PBE gives Cu2ZnSnS4 (I-4) (+4.5% uniaxial strain along [100], other dimensions held) a strain energy of 10.84 meV atom⁻¹ and a uniaxial tensile stress (negative in compression) of 3.827 GPa.